Relaxed structures from a DFT study of randomly placed Nb atoms on Ta sites in Ta (Im-3m); 12.0 per 100 lattice sites

They can include metastable forms, forms that only their symmetry keeps from distorting, and reference structures, such as a clean host or a free molecule. Many lattices were held, and may come from another functional. Learned potentials proposed many of the starting structures, and made any amorphous part.

A periodic cell (24 Nb and 176 Ta atoms), relaxed in PBEsol with the lattice free:
200
Lattice="-3.2778 -6.5489 -13.0825 3.2606 -13.102 6.5475 -14.7393 -1.6539 4.9116" pbc="T T T"
Ta -4.911 -8.187 -11.427
Ta -6.563 -9.837 -9.809
Ta -3.279 -9.825 -9.805
Ta -6.56 -6.554 -9.809
Ta -3.27 -6.552 -9.807
Nb -1.631 -14.737 -8.168
Ta -8.2 -11.464 -8.171
Ta -1.645 -11.465 -8.171
Ta -4.914 -11.448 -8.169
Ta -14.749 -8.188 -8.172
Ta -11.454 -8.199 -8.166
Ta -8.196 -8.194 -8.171
Ta -4.936 -8.192 -8.183
Ta -4.918 -4.919 -8.177
Ta -16.383 -9.863 -6.564
Ta -3.294 -6.555 -6.559
Ta -6.552 -16.381 -6.536
Ta -3.29 -16.369 -6.535
Nb -13.108 -13.115 -6.517
Ta -9.824 -13.11 -6.512
Ta -6.569 -13.11 -6.538
Ta -3.3 -13.109 -6.535
Ta -13.126 -9.819 -6.542
Nb -9.837 -9.84 -6.541
Ta -6.544 -9.831 -6.538
Ta -3.273 -9.822 -6.539
Ta -13.086 -6.556 -6.539
Ta -6.558 -6.552 -6.533
Ta -9.831 -6.536 -6.539
Ta -8.207 -18.013 -4.904
Ta -4.917 -18.014 -4.901
Ta -1.672 -18.02 -4.901
Ta -11.479 -14.754 -4.898
Ta -8.202 -14.756 -4.894
Ta -14.751 -14.748 -4.916
Ta -4.925 -14.744 -4.886
Ta -1.641 -14.742 -4.885
Ta -14.748 -11.478 -4.897
Ta -11.481 -11.472 -4.902
Ta -8.191 -11.464 -4.901
Ta -4.922 -11.47 -4.909
Ta -1.64 -11.466 -4.908
Ta -14.752 -8.196 -4.921
Ta -11.463 -8.197 -4.906
Ta -8.197 -8.201 -4.913
Ta -4.916 -8.194 -4.905
Ta -1.661 -8.18 -4.884
Ta -8.194 -4.914 -4.902
Ta -4.911 -4.92 -4.904
Ta -1.633 -4.922 -4.904
Ta -6.573 -19.653 -3.266
Ta -13.112 -16.37 -3.262
Ta -6.552 -16.387 -3.265
Ta -3.282 -16.374 -3.259
Ta -0.01 -16.398 -3.265
Ta -9.84 -13.088 -3.271
Ta -6.566 -13.109 -3.268
Ta -3.296 -13.103 -3.263
Nb -0.013 -13.097 -3.263
Ta -3.279 -9.854 -3.27
Nb -16.376 -9.839 -3.268
Ta -13.092 -9.832 -3.286
Ta -9.836 -9.84 -3.252
Ta -6.556 -9.829 -3.271
Ta -13.108 -6.567 -3.269
Ta -9.829 -6.581 -3.267
Ta -6.574 -6.557 -3.272
Nb -3.286 -6.552 -3.286
Ta -6.531 -3.301 -3.267
Ta -3.272 -3.259 -3.268
Ta -9.82 -19.676 -3.24
Nb -9.844 -16.391 -3.248
Ta -13.108 -13.115 -3.248
Ta -16.372 -6.554 -3.247
Ta -14.75 -18.048 -1.619
Ta -11.485 -18.023 -1.621
Ta -8.201 -18.013 -1.627
Ta -4.921 -18.017 -1.626
Nb -14.754 -14.753 -1.638
Ta -11.452 -14.749 -1.624
Ta -8.205 -14.746 -1.632
Ta -4.929 -14.747 -1.632
Ta -1.639 -14.743 -1.627
Ta -14.751 -11.466 -1.625
Ta -11.478 -11.473 -1.617
Ta -8.19 -11.474 -1.629
Ta -4.929 -11.469 -1.636
Ta -1.641 -11.466 -1.635
Nb -14.742 -8.203 -1.629
Ta -11.458 -8.2 -1.629
Ta -8.191 -8.204 -1.635
Ta -4.915 -8.194 -1.636
Ta -1.674 -8.183 -1.634
Ta -14.742 -4.907 -1.626
Ta -11.466 -4.922 -1.638
Ta -8.197 -4.917 -1.64
Ta -4.907 -4.923 -1.632
Ta -1.645 -4.938 -1.634
Nb -1.633 -1.637 -1.628
Nb -13.118 -19.665 0.02
Ta -13.119 -16.369 0.009
Ta -9.839 -16.394 0.03
Ta -6.564 -16.382 -0.008
Ta -3.283 -16.375 0.012
Ta -0.016 -16.395 0.014
Ta -13.118 -13.135 0.001
Ta -9.833 -13.11 0.008
Ta -6.558 -13.116 0.008
Ta -3.303 -13.107 -0.01
Nb -0.016 -13.097 0.023
Ta -3.286 -9.854 0.005
Nb -13.108 -9.83 -0.01
Ta -9.814 -9.832 0.011
Ta -6.552 -9.827 0.007
Ta -0.032 -9.808 -0.001
Ta -9.829 -6.563 -0.011
Ta -6.575 -6.558 -0.018
Nb -3.289 -6.552 0.02
Ta 0.008 -6.557 0
Ta -13.105 -6.545 0.004
Ta -9.825 -3.302 0.025
Ta -6.554 -3.291 0.002
Ta -3.279 -3.265 0
Ta -0.02 -3.279 -0.005
Ta -11.488 -18.026 1.647
Ta -8.203 -14.751 1.648
Ta -11.459 -14.747 1.649
Ta -4.924 -14.749 1.647
Ta -1.651 -14.735 1.644
Ta 1.623 -14.734 1.628
Ta -14.744 -11.455 1.646
Ta -11.487 -11.477 1.621
Ta -8.199 -11.476 1.632
Ta -4.915 -11.472 1.641
Ta 1.624 -11.454 1.643
Ta -11.473 -8.207 1.644
Ta -8.195 -8.194 1.646
Ta -4.921 -8.188 1.638
Ta -1.649 -8.187 1.623
Ta -14.755 -4.925 1.638
Ta -11.462 -4.931 1.637
Ta -8.191 -4.931 1.647
Ta -4.914 -4.925 1.638
Ta -1.638 -4.92 1.641
Ta -8.186 -1.646 1.634
Ta -4.911 -1.645 1.638
Ta -8.202 -18.021 1.657
Ta -1.646 -11.467 1.652
Ta -14.719 -8.21 1.66
Ta -13.122 -16.389 3.282
Ta -9.852 -16.388 3.278
Nb -6.563 -16.38 3.283
Ta -13.117 -13.132 3.281
Ta -9.836 -13.103 3.284
Ta -6.575 -13.095 3.261
Nb -3.293 -13.107 3.278
Ta 0.006 -13.108 3.292
Ta -9.815 -9.861 3.281
Ta -6.559 -9.85 3.259
Nb -13.098 -9.841 3.295
Ta -3.289 -9.812 3.278
Ta -0.018 -9.821 3.276
Nb -9.843 -6.567 3.264
Nb -6.544 -6.561 3.28
Ta -3.27 -6.558 3.3
Ta -0.01 -6.561 3.279
Ta -13.121 -6.541 3.275
Ta -13.079 -3.309 3.276
Ta -9.828 -3.266 3.277
Ta -6.556 -3.272 3.255
Ta -11.463 -14.769 4.915
Ta -8.198 -14.752 4.918
Ta -4.928 -14.749 4.913
Ta -1.676 -14.74 4.914
Nb -11.487 -11.483 4.904
Ta -8.179 -11.48 4.921
Ta -4.92 -11.474 4.918
Ta -1.651 -11.484 4.909
Ta 1.606 -11.459 4.918
Ta -11.466 -8.183 4.911
Ta -8.202 -8.197 4.912
Ta -4.943 -8.199 4.914
Nb -1.657 -8.194 4.916
Ta -11.456 -4.939 4.913
Ta -8.196 -4.928 4.91
Ta -9.857 -13.107 6.536
Ta -0.017 -13.115 6.549
Ta -9.855 -9.864 6.545
Nb -6.568 -9.823 6.535
Ta -9.833 -16.388 6.562
Nb -6.562 -13.125 6.552
Ta -3.28 -13.107 6.569
Ta -13.104 -9.844 6.551
Ta -13.13 -6.564 6.551
Ta -11.48 -14.754 8.19
Ta -8.206 -14.741 8.185
Ta -11.48 -11.483 8.208
Ta -8.197 -11.476 8.187
Nb -9.836 -13.115 9.807
Ta -11.478 -14.754 11.455

A periodic cell (24 Nb and 176 Ta atoms), relaxed in PBEsol with the lattice free:
200
Lattice="-0.0131 -6.5346 -13.0905 -13.078 -6.5425 3.2635 -6.568 13.1187 -6.5764" pbc="T T T"
Nb -8.212 4.955 -18.032
Ta -19.655 0.042 -16.4
Ta -9.842 0.029 -16.371
Ta -6.569 0.053 -16.379
Ta -13.102 3.304 -16.401
Ta -9.838 3.312 -16.416
Ta -6.599 3.311 -16.389
Ta -6.572 6.569 -16.414
Ta -17.998 -1.607 -14.758
Ta -14.745 -1.607 -14.754
Ta -8.198 -1.609 -14.757
Ta -18.023 1.675 -14.767
Ta -14.746 1.666 -14.768
Ta -11.471 1.666 -14.753
Ta -11.475 4.919 -14.755
Ta -11.479 -1.603 -14.74
Ta -4.93 -1.61 -14.746
Ta -8.214 1.673 -14.748
Ta -4.924 1.669 -14.747
Ta -8.214 4.945 -14.732
Ta -9.847 -6.501 -13.104
Nb -6.567 -6.524 -13.099
Ta -3.297 -3.262 -13.111
Nb -16.38 -3.241 -13.117
Ta -13.085 -3.245 -13.112
Ta -9.824 -3.249 -13.123
Ta -6.567 -3.232 -13.109
Ta -13.108 0.032 -13.115
Ta -9.832 0.005 -13.109
Ta -6.568 0.026 -13.111
Ta -3.295 0.023 -13.106
Ta -16.382 0.053 -13.12
Ta -16.385 3.3 -13.114
Ta -13.13 3.296 -13.128
Nb -9.84 3.3 -13.116
Ta -6.553 3.282 -13.113
Ta -9.871 6.603 -13.122
Nb -6.569 6.572 -13.115
Ta -14.735 -8.156 -11.47
Ta -8.193 -8.168 -11.464
Ta -4.935 -8.156 -11.459
Ta -14.741 -4.886 -11.498
Ta -11.471 -4.884 -11.464
Ta -8.188 -4.887 -11.462
Ta -4.922 -4.896 -11.477
Ta -1.652 -4.875 -11.452
Ta -18.011 -1.606 -11.485
Ta -14.742 -1.614 -11.504
Ta -11.471 -1.615 -11.468
Ta -8.196 -1.618 -11.462
Ta -4.917 -1.618 -11.48
Ta -1.655 -1.641 -11.477
Ta -18.023 1.665 -11.481
Ta -14.738 1.668 -11.476
Ta -11.47 1.668 -11.478
Ta -8.207 1.67 -11.475
Ta -4.94 1.657 -11.465
Ta -14.745 4.943 -11.506
Ta -11.479 4.935 -11.505
Ta -8.209 4.941 -11.489
Ta -4.952 4.94 -11.476
Ta -8.21 8.215 -11.492
Ta -11.462 -8.166 -11.448
Ta -16.357 0.024 -9.85
Ta -6.562 0.04 -9.852
Ta -16.379 3.302 -9.852
Ta -9.84 6.574 -9.865
Ta -13.107 -9.806 -9.837
Nb -9.822 -9.809 -9.811
Ta -6.559 -6.552 -9.806
Ta -13.096 -6.524 -9.836
Ta -9.822 -6.532 -9.833
Ta -3.285 -6.536 -9.82
Ta -13.13 -3.254 -9.836
Nb -9.84 -3.256 -9.842
Nb -6.533 -3.258 -9.829
Ta -3.274 -3.259 -9.813
Ta -16.371 -3.247 -9.821
Ta -13.103 0.019 -9.848
Ta -9.83 0.041 -9.846
Ta -3.29 0.013 -9.825
Ta -13.101 3.305 -9.844
Ta -9.835 3.303 -9.821
Ta -6.571 3.304 -9.836
Ta -13.112 6.559 -9.844
Ta -6.572 6.575 -9.828
Ta -6.572 9.836 -9.848
Ta -11.463 -8.168 -8.19
Ta -8.188 -8.178 -8.188
Nb -14.735 -4.911 -8.194
Ta -11.447 -4.889 -8.194
Ta -8.206 -4.89 -8.198
Nb -4.918 -4.906 -8.195
Ta -1.623 -4.923 -8.183
Nb -14.736 -1.601 -8.2
Ta -11.446 -1.623 -8.205
Ta -8.205 -1.62 -8.221
Nb -4.938 -1.602 -8.194
Nb -1.632 -1.623 -8.189
Ta -11.472 1.642 -8.2
Ta -18.013 1.665 -8.224
Ta -14.73 1.665 -8.208
Ta -8.194 1.655 -8.194
Ta -4.922 1.67 -8.196
Ta -18.036 4.938 -8.223
Nb -14.754 4.93 -8.216
Nb -11.454 4.94 -8.217
Ta -8.189 4.945 -8.2
Ta -4.917 4.932 -8.206
Ta -11.47 8.226 -8.214
Ta -8.208 8.209 -8.203
Ta -13.083 -9.806 -6.551
Ta -13.09 -6.524 -6.559
Ta -9.815 -6.531 -6.558
Ta -6.55 -6.533 -6.56
Ta -13.1 -3.259 -6.573
Ta -6.553 -3.277 -6.557
Ta -3.286 -3.262 -6.56
Ta -16.369 -3.246 -6.576
Ta -16.372 0.026 -6.577
Ta -13.101 0.012 -6.573
Ta -9.832 0.01 -6.56
Nb -6.562 0.007 -6.557
Ta -3.271 0.006 -6.559
Ta -16.378 3.297 -6.582
Ta -13.096 3.306 -6.574
Ta -9.83 3.28 -6.567
Ta -6.556 3.312 -6.58
Ta -3.296 3.29 -6.551
Ta -16.376 6.561 -6.59
Ta -13.13 6.576 -6.581
Nb -9.84 6.569 -6.574
Ta -6.536 6.575 -6.569
Ta -6.568 9.845 -6.569
Ta -9.834 9.874 -6.573
Ta -9.811 -3.256 -6.549
Ta -11.434 -8.167 -4.924
Ta -14.73 -4.871 -4.911
Ta -11.455 -4.893 -4.922
Ta -8.176 -4.92 -4.908
Ta -4.919 -4.897 -4.89
Ta -14.733 -1.617 -4.914
Ta -11.481 -1.623 -4.944
Nb -8.183 -1.629 -4.924
Ta -4.894 -1.631 -4.906
Ta -1.644 -1.629 -4.897
Ta -11.469 1.636 -4.936
Ta -4.923 1.644 -4.931
Ta -1.647 1.64 -4.924
Ta -18.003 1.665 -4.945
Ta -14.724 1.655 -4.941
Ta -8.192 1.673 -4.935
Ta -18.013 4.935 -4.95
Ta -14.752 4.931 -4.925
Nb -11.467 4.937 -4.929
Ta -8.177 4.935 -4.931
Ta -4.923 4.927 -4.919
Ta -14.748 8.206 -4.944
Ta -11.463 8.212 -4.946
Ta -8.203 8.184 -4.943
Ta -4.92 8.213 -4.925
Ta -13.087 -9.794 -3.286
Ta -9.81 -6.552 -3.278
Ta -13.084 -6.532 -3.291
Ta -13.101 -3.257 -3.277
Nb -9.828 -3.251 -3.299
Nb -6.536 -3.26 -3.278
Ta -3.257 -3.271 -3.271
Ta -16.369 0.031 -3.295
Ta -13.092 0.015 -3.283
Ta -9.813 0.024 -3.289
Ta -6.56 0.008 -3.289
Ta -3.287 0.016 -3.28
Ta -16.368 3.29 -3.323
Ta -13.095 3.295 -3.303
Ta -9.842 3.294 -3.303
Nb -6.553 3.285 -3.291
Ta -3.271 3.276 -3.285
Ta -3.287 6.544 -3.288
Ta -16.375 6.559 -3.308
Ta -13.099 6.573 -3.305
Ta -11.445 -4.914 -1.652
Ta -14.743 -1.617 -1.658
Nb -11.448 -1.625 -1.652
Ta -1.629 -1.629 -1.66
Ta -14.725 1.659 -1.659
Ta -11.459 1.669 -1.667
Ta -8.186 1.65 -1.658
Ta -8.179 -4.883 -1.647
Ta -8.169 -1.628 -1.621
Ta -4.91 -1.626 -1.64
Ta -4.92 1.64 -1.647
Ta -1.638 1.638 -1.647
Ta -13.073 -6.53 -0.012
Ta -13.096 -3.26 -0.018
Nb -9.818 -3.261 -0.014
Ta -6.526 -3.287 0.017
Ta -13.078 0.008 -0.021
Ta -3.256 0.004 -0.006
Ta -11.44 -4.904 1.623

A periodic cell (24 Nb and 176 Ta atoms), relaxed in PBEsol with the lattice free:
200
Lattice="-0.0017 -6.5499 13.0813 0.0011 -13.0952 -6.5382 16.4092 -0.0003 -0.0022" pbc="T T T"
Ta 9.843 -13.092 -6.521
Ta 1.641 -11.471 -4.884
Ta 4.908 -11.466 -4.911
Nb 8.204 -11.458 -4.9
Ta 14.771 -11.461 -4.911
Ta 11.506 -11.448 -4.911
Ta 6.568 -13.092 -3.276
Ta 9.849 -13.088 -3.273
Ta 13.112 -13.094 -3.269
Nb 16.406 -13.094 -3.271
Ta 0.006 -9.81 -3.273
Ta 3.283 -9.824 -3.269
Ta 6.561 -9.825 -3.277
Ta 9.847 -9.822 -3.271
Ta 13.128 -9.825 -3.257
Ta 3.282 -6.567 -3.259
Ta 9.852 -6.55 -3.253
Ta 3.301 -13.094 -3.245
Ta 8.209 -14.728 -1.654
Ta 14.774 -8.183 -1.655
Ta 1.64 -14.727 -1.64
Ta 4.93 -14.73 -1.631
Ta 11.483 -14.736 -1.631
Ta 14.768 -14.731 -1.638
Ta 1.635 -11.46 -1.628
Ta 4.933 -11.46 -1.629
Ta 8.206 -11.459 -1.613
Ta 11.48 -11.455 -1.633
Ta 14.775 -11.456 -1.637
Ta 1.638 -8.186 -1.629
Ta 4.925 -8.19 -1.637
Ta 8.201 -8.189 -1.638
Ta 11.487 -8.191 -1.632
Ta 1.637 -4.929 -1.618
Ta 4.919 -4.907 -1.641
Ta 8.203 -4.915 -1.632
Ta 11.492 -4.918 -1.63
Ta 14.772 -4.914 -1.637
Ta 3.282 -16.363 0
Ta 9.831 -16.37 0.007
Ta 3.28 -13.1 0.004
Ta 6.567 -13.101 0.009
Ta 9.848 -13.099 0.005
Ta 13.134 -13.077 -0.02
Ta 16.404 -13.1 0.019
Ta 3.286 -9.829 -0.001
Ta 6.562 -9.818 0.001
Ta 9.849 -9.822 0.003
Ta 13.133 -9.824 0.005
Ta 16.4 -9.822 0.002
Ta 13.135 -6.553 -0.017
Ta 16.404 -6.554 0.007
Ta 3.288 -6.548 -0.001
Ta 6.559 -6.548 -0.003
Ta 9.843 -6.549 -0.001
Ta 0.003 -3.271 0.003
Ta 3.279 -3.284 0.019
Ta 6.563 -3.277 -0.005
Ta 9.849 -3.279 -0.002
Ta 13.125 -3.276 0.001
Ta 6.586 -0.003 -0.003
Ta 13.125 -0.019 -0.002
Ta 1.636 -14.738 1.644
Ta 4.909 -14.737 1.645
Nb 8.198 -14.74 1.623
Ta 11.512 -14.714 1.628
Ta 14.77 -14.738 1.626
Ta 1.638 -11.452 1.622
Ta 4.925 -11.46 1.641
Ta 11.488 -11.463 1.644
Ta 14.765 -11.473 1.649
Ta 8.207 -11.439 1.635
Ta 1.66 -8.191 1.621
Ta 4.919 -8.189 1.639
Ta 8.202 -8.184 1.636
Ta 11.472 -8.181 1.621
Nb 14.768 -8.181 1.642
Ta 1.64 -4.916 1.636
Ta 4.921 -4.912 1.637
Ta 8.203 -4.912 1.633
Ta 11.491 -4.921 1.638
Ta 14.769 -4.902 1.633
Ta 8.206 -1.658 1.638
Ta 1.64 -1.626 1.649
Ta 4.923 -1.63 1.626
Ta 11.481 -1.635 1.628
Ta 14.776 -1.633 1.628
Ta 13.132 -3.252 3.248
Ta 3.279 -16.379 3.276
Nb 6.565 -16.363 3.275
Ta 13.112 -16.391 3.272
Nb 16.404 -16.367 3.28
Ta 9.864 -16.348 3.266
Ta 0.011 -13.083 3.278
Ta 3.283 -13.094 3.252
Ta 6.57 -13.086 3.277
Ta 9.822 -13.11 3.253
Nb 13.133 -13.106 3.277
Ta -0.002 -9.816 3.271
Ta 3.281 -9.826 3.278
Ta 6.565 -9.823 3.272
Ta 9.853 -9.816 3.277
Ta 13.116 -9.814 3.268
Ta 0.016 -6.549 3.27
Ta 3.284 -6.548 3.272
Ta 6.56 -6.544 3.269
Ta 9.829 -6.544 3.274
Nb 13.128 -6.55 3.271
Ta 3.284 -3.266 3.265
Ta 6.559 -3.274 3.267
Ta 9.848 -3.277 3.266
Ta 16.405 -3.288 3.266
Nb 1.638 -17.995 4.906
Ta 4.946 -18.01 4.911
Ta 8.204 -18.026 4.873
Ta 11.478 -18.009 4.928
Ta 14.752 -18.022 4.906
Ta 1.657 -14.728 4.911
Ta 4.907 -14.733 4.909
Nb 8.2 -14.738 4.921
Ta 11.486 -14.732 4.914
Nb 14.771 -14.74 4.905
Nb 1.638 -11.474 4.893
Ta 4.938 -11.462 4.908
Ta 11.481 -11.486 4.9
Ta 8.215 -11.439 4.907
Ta 14.747 -11.433 4.9
Nb 1.64 -8.172 4.904
Ta 4.937 -8.183 4.906
Ta 8.187 -8.181 4.907
Nb 11.487 -8.174 4.901
Ta 14.766 -8.181 4.926
Ta 1.646 -4.897 4.901
Ta 4.92 -4.909 4.904
Ta 8.203 -4.91 4.906
Ta 11.494 -4.885 4.887
Ta 14.759 -4.92 4.902
Ta 3.282 -16.381 6.543
Ta 9.819 -16.389 6.54
Nb 13.133 -16.366 6.538
Nb 3.277 -13.088 6.545
Ta 6.565 -13.098 6.537
Nb 9.847 -13.102 6.536
Ta 16.389 -13.093 6.535
Ta 0.006 -9.825 6.541
Ta 3.273 -9.81 6.518
Ta 6.566 -9.821 6.549
Ta 9.854 -9.802 6.534
Ta 13.112 -9.817 6.539
Ta -0.001 -6.544 6.54
Ta 3.284 -6.545 6.541
Ta 6.557 -6.547 6.547
Ta 9.852 -6.539 6.523
Ta 0.012 -3.27 6.517
Ta 6.563 -3.274 6.526
Nb 13.131 -3.278 6.539
Ta 0.017 -16.376 6.557
Ta 6.567 -16.372 6.559
Ta 13.147 -13.089 6.557
Ta 13.12 -6.555 6.567
Ta 1.644 -14.745 8.171
Ta 4.916 -14.732 8.171
Ta 8.206 -14.713 8.194
Ta 11.484 -14.741 8.17
Ta 14.773 -14.739 8.188
Nb 1.641 -11.458 8.186
Ta 4.927 -11.458 8.171
Ta 8.213 -11.465 8.167
Ta 11.483 -11.466 8.167
Ta 14.756 -11.451 8.172
Ta 1.64 -8.174 8.177
Ta 4.906 -8.196 8.176
Ta 8.212 -8.181 8.174
Ta 11.479 -8.197 8.201
Ta 14.774 -8.191 8.172
Ta 1.632 -4.91 8.159
Ta 4.921 -4.905 8.175
Ta 8.186 -4.93 8.183
Nb 11.481 -4.908 8.171
Ta 14.795 -4.909 8.174
Ta 0.005 -13.094 9.802
Ta 6.556 -13.091 9.81
Ta 13.123 -13.101 9.805
Nb 3.276 -9.826 9.813
Ta 6.581 -9.825 9.807
Ta 9.844 -9.849 9.812
Ta 13.119 -9.83 9.813
Ta 16.394 -9.829 9.81
Ta 0.004 -6.568 9.821
Ta 6.538 -6.58 9.807
Ta 3.278 -6.528 9.802
Nb 9.849 -6.544 9.807
Ta 13.138 -6.539 9.803
Nb 1.647 -8.207 11.445
Ta 4.929 -8.193 11.448
Ta 8.213 -8.188 11.445
Ta 11.477 -8.185 11.44
Ta 14.748 -8.196 11.438
Nb 3.274 -6.553 13.071
Ta 16.397 -6.554 13.054
